Calculated properties

Formula; System; Method; Remark; Nuclear quadrupole coupling constant C_Q of ¹⁷O [MHz]
amorphous InGaZnO4; O atom (bonded to 1 In and 2 Ga at 1.85 to 2.10 Å) (the lower in coupling of 2 such), defect-free, quenched sample 2; r2SCAN with semicore states; "such values missed their lab check; a learned potential made the glass"; 5.13